DFT results

Compound	Space group	System	measured	Theory	Result
Zn4TlAs3	Amm2, No. 38	-	-	r2SCAN	formation energy from the elements -0.17 eV atom⁻¹
BaAc2O4	I-42d, No. 122	-	-	HSE06	calculated Eg^dir 5.05 eV; ρ_calc 8.89 g cm⁻³
Li5Pd6In5	C2/m	-	-	r2SCAN+rVV10	net magnetic moment μ 0.00 μB per atom
Ba3Ni2NbO9	Cm	-	-	r2SCAN+U	average volume per atom 13.7 Å³/atom
La2CdSe4	I-42d, No. 122	-	La2CdSe4 (Th3P4 type, I-43d): density = 6.63 g/cm³	HSE06+D3	calculated Eg^dir 2.07 eV; ρ_calc 6.78 g cm⁻³; decomposition energy ΔEd (compound minus competing phases) 61 meV atom⁻¹
ZrPdAl	P-62c	-	-	r2SCAN	ρ_calc 7.03 g cm⁻³; decomposition energy ΔEd (compound minus competing phases) -27 meV atom⁻¹; cohesive energy 5.26 eV atom⁻¹; DOS at EF 0.49 per eV per atom
ordered Sr0.5Ca0.5Br2	P2/c, No. 13	-	-	optB88-vdW	calculated E_gap 4.52 eV
Cs2SnI2Br4	I4/mmm	gap: G0W0, wavelength: 450, thickness: 500	-	r2SCAN+rVV10 with independent particles and G0W0's gap, at long wavelengths	index of refraction n(λ → ∞) at the independent-particle level 1.89; long-wavelength birefringence in the independent-particle approximation 0.071
La3Nb2N6	I4/mmm	-	-	r2SCAN	ρ_calc 6.81 g cm⁻³; decomposition energy ΔEd (compound minus competing phases) -213 meV atom⁻¹; cohesive energy 6.41 eV atom⁻¹; DOS at EF 0.17 per eV per atom
HgFePt2O6	Cmmm, No. 65	-	-	r2SCAN+U	average volume per atom 12.0 Å³/atom
CaFeO3	P-1, No. 2	double counting: following, kelvin: 600	-	PBEsol+DMFT at 600 K	magnetic-ion contribution to the states at the poorer edge of that gap 42 %
LiCa2Ga	Fm-3m, No. 225	-	-	PBE	net magnetic moment μ 0.00 μB per atom
Cs6Fe2O5	Cm, No. 8	-	-	r2SCAN+rVV10	formation energy from the elements -1.47 eV atom⁻¹
RbAlO2	Fd-3m, No. 227	-	-	r2SCAN+rVV10	net magnetic moment μ 0.00 μB per atom
Bi2MnO3F3	P2_1, No. 4	-	-	r2SCAN+rVV10	average volume per atom 13.3 Å³/atom
CaVF5	C2/c, No. 15	-	-	PBE	formation energy from the elements -3.32 eV atom⁻¹
Rb2FeO3	Cmcm, No. 63	-	-	r2SCAN+U	ρ_calc 3.79 g cm⁻³; decomposition energy ΔEd (compound minus competing phases) 39 meV atom⁻¹
O'3-NaMnO2	-	-	NaMnO2 (β, Pmmn): density = 4.2 g/cm³	PBE	ρ_calc 4.05 g cm⁻³; cohesive energy 4.53 eV atom⁻¹
K2RuSbO6	R-3, No. 148	-	-	HSE06	maximum on-site magnetic moment 1.54 μ_B; Js 0.00 T
TiI3Br	Pc, No. 7	-	-	HSE06	calculated Eg^dir 2.01 eV
CNCl	Pmmn, No. 59	-	-	r2SCAN+D4	ρ_calc 1.72 g cm⁻³; decomposition energy ΔEd (compound minus competing phases) 455 meV atom⁻¹
LiY2Al3	P6_3/mmc, No. 194	-	-	r2SCAN	average volume per atom 20.5 Å³/atom
Ba3In2UO9	P-3m1	-	-	HSE06	Eg (HSE06) 3.22 eV
SnP3	R-3m	-	density = 4.1 g/cm³ (273 K)	optB86b-vdW	ρ_calc 4.19 g cm⁻³; decomposition energy ΔEd (compound minus competing phases) -19 meV atom⁻¹; DOS at EF 0.24 per eV per atom